| crystal | space group | system | functional | remark | result |
|---|---|---|---|---|---|
| transition state for diffusion of N into the Si-terminated tetragonal MoSi2(112) surface | - | 1.2 N atoms per nm², between the lowest-energy site up to 2.15 Å below the surface and the lowest-energy site 2.15–4.3 Å below it | rev-vdW-DF2 | - | signed vertical distance of N above the clean slab's top atoms -2.88 Å; closest nitrogen–silicon contact distance 1.81 Å; closest nitrogen–molybdenum contact distance 1.98 Å; net Bader charge of N -2.02 e |
| a-InGaZnO4 (6.9 OH/nm²) | - | surface O atom (bonded to Zn and Ga, and to Mo of the adsorbate; 0.6 Å below the adsorbate-free surface's top heavy atom) beside reacted MoO2Cl2 (split into ClMoO2 (on O) and Cl (on Ga)), surface coverage 0.86 nm⁻² | PBEsol ΔSCF on r2SCAN+rVV10 geometries | its lab check passed, but had no case like this; one small patch, and a learned potential made the glass; the surface is metastable, as it has a lower form; other products may be lower | O 1s binding energy (referenced to the vacuum level of the adsorbate-free surface, calibrated to one measured line) 536.37 eV; O 1s binding energy shift relative to the substrate peak 1.72 eV |
| vacuum-separated ZrO2 (101) slab containing 5 cation planes and constructed from the tetragonal structure (space group P42/nmc) | - | indexed in a 3.6 × 3.6 × 5.2 Å basis, double-sided H2O adsorption, 6 per side per 45 Å² cell | one-shot HSE06 on r2SCAN+rVV10 orbitals and geometries | not checked against measurements; some molecules are loosely bound and turn easily; sensitive to the arrangement of H; the k-mesh can miss a band edge | ionization energy averaged over both surfaces 6.58 eV; electron affinity χ (two-surface average) 0.74 eV; calculated band gap (counting any surface states) 5.84 eV |
| monoclinic HfO2 | P21/c | Ti on Hf's site next to interstitial O, charge -2, on the O site with 3 Hf at 2.04 to 2.14 Å, atom: Hf with 8 O at 2.05 to 2.37 Å, 1.9 Å from the defect | r2SCAN ΔSCF | such values missed their lab check, which had only other elements; the frozen core may make Hf's shifts 10 to 20% too large | Hf 4f core-level binding energy shift from the defect-free crystal -0.59 eV; initial-state term of ΔEB(Hf 4f) (defective minus perfect crystal) -0.52 eV; final-state contribution to the Hf 4f core-level shift relative to the perfect crystal -0.07 eV |
| surface reaction CH3C(CH2)(CH3)N_ads → CH3C(CH2)CH3_ads + N_ads on single-crystal Mo(321) | - | - | rev-vdW-DF2 | - | breaking C-N bond distance at the TS 2.08 Å; magnitude of the imaginary vibrational wavenumber at the saddle point, slab kept rigid 257 cm^-1; Bader charge on the adsorbate in the transition state (net) -1.40 e; ZPE correction to the forward barrier -0.06 eV |
| 4H-carborundum | - | F-O pair (F_i–O_C), lowest formation energy configuration for each q | HSE06 | not checked against measurements | defect level E(+1/0) − Ev, hydrostatic strain with ΔV/V₀ = -1.5% 2.841 eV; defect level E(+1/0) − Ev, hydrostatic strain with ΔV/V₀ = +1.5% 2.790 eV; defect level E(+1/0) − Ev, (001) biaxial strain of -2% 2.749 eV; defect level E(+1/0) − Ev, (001) biaxial strain of +2% 2.718 eV; thermodynamic transition level (+1/0) relative to the valence band maximum, uniaxial stress along [100] giving -1% strain, energetically preferred orientation 2.769 eV; thermodynamic transition level (+1/0) relative to the valence band maximum, uniaxial stress along [100] giving +1% strain, energetically preferred orientation 2.793 eV |
| alpha-Al2O3 | R-3c | F on O's site next to Mg on Al's site, in its lowest form at each charge | HSEsol | not checked against measurements | lowest eigenvalue of the elastic dipole tensor in charge state 0 (positive for lattice expansion) 5.7 eV; middle principal value of the elastic dipole tensor Pij at q = 0 (positive = expands the crystal) 7.1 eV; P1 in the 0 charge state (elastic dipole principal values ordered P1 ≥ P2 ≥ P3, positive for dilatation of the crystal) 10.1 eV |
| clean TiN(100) versus amorphous SiO2 with a surface OH density of 4.1 per nm² | - | initial uptake of RuO4 after the inhibitor pyrrole (100 Pa; a full layer wherever it stays), precursor partial pressure 10 Pa | transition-state theory on optB88-vdW//r2SCAN+rVV10 (no better than guessing on published processes) | r2SCAN+rVV10 missed its lab check on sticking probabilities; first steps on ideal surfaces, not a film's selectivity; one patch of a glass that a learned potential made; the limits are for a further step that takes 1 s or no time; the slab has a lower form; this approach missed its lab check on selectivity; uptake on SiO2 is rough; uptake on TiN(100) may be too high | lower bound on log₁₀(r_TiN(100)/r_SiO2) at 150 °C 10.1; lower bound on log₁₀(r_TiN(100)/r_SiO2) at 250 °C 9.0; lower bound on log₁₀(r_TiN(100)/r_SiO2) at 350 °C 8.2; upper limit of the common logarithm of the ratio of the uptake rate on the (100) surface of TiN to that on SiO2 at 150 °C 22.2; upper limit of the common logarithm of the ratio of the uptake rate on the (100) surface of TiN to that on SiO2 at 250 °C 21.1; upper limit of the common logarithm of the ratio of the uptake rate on the (100) surface of TiN to that on SiO2 at 350 °C 20.3 |